Calculated properties

## Cr3Si-type V3Ge, +5.4% [110]/[001] shear strain
PBEsol results
density of states within about 0.2 eV of the Fermi level: 1.392 states/eV per atom
energy relative to the unstrained cell: 5.065 meV/atom
shear stress: 3.106 GPa

## CrB (Cmcm)
r²SCAN+rVV10 results
density of states within about 0.2 eV of the Fermi level: 0.599 states/eV per atom
mean Fermi velocity: 3.635 10⁵ m/s

## ruthenium(IV) oxide (RuO2) (P42/mnm, #136), +6.75% [100]/[001] shear strain
TPSS results
density of states within about 0.2 eV of the Fermi level: 0.547 states/eV per atom

## PdZr3 (Pm-3n, #223)
HSE06 results
density of states within about 0.2 eV of the Fermi level: 0.881 states/eV per atom
shear modulus (Hill average): 23.67 GPa
Young's modulus (Hill average): 66.65 GPa
elastic constant C11: 187.9 GPa
elastic constant C12: 87.34 GPa
elastic constant C44: 13.53 GPa

## Cu3Ti2Hf2 (P3m1, #156)
HISS results
density of states within about 0.2 eV of the Fermi level: 0.899 states/eV per atom

## P (Pm-3m), at 10 GPa
r²SCAN+D3(BJ) results
density of states within about 0.2 eV of the Fermi level: 0.271 states/eV per atom
mean Fermi velocity: 17.01 10⁵ m/s

## TaMoCo2 (P21/m)
PBEsol results
density of states within about 0.2 eV of the Fermi level: 1.034 states/eV per atom

## Ir7Fe (Fm-3m, #225)
optB88-vdW results
remark: not the ground state
density of states within about 0.2 eV of the Fermi level: 1.121 states/eV per atom
spin polarisation near the Fermi level: 23.15 %
largest spin moment on one atom: 2.558 μB

## ZnV8 (I4/mmm, #139), uniaxial strain ε = +1% along [100]
PBEsol results
remark: doubtful: the average over energy may be far from the value at the Fermi level itself, and can even change the other way
density of states within about 0.2 eV of the Fermi level: 1.200 states/eV per atom

## VMo2S3Se3 (Cm, #8)
rev-vdW-DF2 results
density of states within about 0.2 eV of the Fermi level: 0.425 states/eV per atom

## B2 rhodium aluminide, (110) plane strained biaxially by +1%
LDA results
density of states within about 0.2 eV of the Fermi level: 0.326 states/eV per atom
mean Fermi velocity: 5.087 10⁵ m/s

## In5Ag (P4/mmm, #123)
HSE06 results
density of states within about 0.2 eV of the Fermi level: 0.381 states/eV per atom